NaGaS<sub>2</sub> [No. 187] / r²SCAN+rVV10 (remark: doubtful: it includes the strain energy of another functional's geometry) / formation energy: -0.34 eV/atom
K<sub>2</sub>Hg<sub>3</sub>Pb<sub>2</sub>S<sub>8</sub> [No. 5] / PBEsol / formation energy: -0.39 eV/atom
HfZrO4 [Cmmm] / revTPSS (remark: doubtful: it includes the strain energy of another functional's geometry) / formation energy: -3.45 eV/atom
SbNi<sub>6</sub>AsO<sub>12</sub> [No. 216] / PBE+U / formation energy: -1.31 eV/atom